First-principles data

Task: estimate the HSE06@PBE result for the (110) surface of NaAlAsI (Fmmm) (14.7 Å film).
Answer: computed minimum direct energy gap 1.331 eV

Task: estimate the PBEsol result for a thin film exposing the (110) face of GaP (thickness: approx. 12 Å).
Answer: computed minimum direct energy gap 1.708 eV

Q: What does GLLB-SC give for a thin film exposing the (111) face of Cs2GeCl6 (approximately 11 Å thick, with Ag on the outermost Cs sites)?
A: The computed minimum direct energy gap is 3.211 eV.

Q: What does HSE06+D3(BJ) give for Lu4S5O (C2, #5)?
A: The computed minimum direct energy gap is 3.602 eV.